DFT results

With DFT-r2SCAN, we obtain for a neutral S vacancy defect (v_S) (next to 3 Cd and 1 Zn) in monoclinic Cd3Zn2S2Te3 in Cm (30-atom host supercell) an average nearest-neighbor outward relaxation at the defect site of -0.226 Å and a largest displacement magnitude among host-lattice atoms of 0.746 Å.
With r2SCAN+rVV10, we obtain for the (11-20) surface of NiAgCu2Al6 in P3m1 (8.3 Å film) a surface energy σ of 1.3 J/m².